Calculated properties

- Hf3P4 (C2/m): r2SCAN+rVV10 heat of formation -1.00 eV atom⁻¹
- Ti3CoN (Pm-3m): DFT (r2SCAN) K_0 183 GPa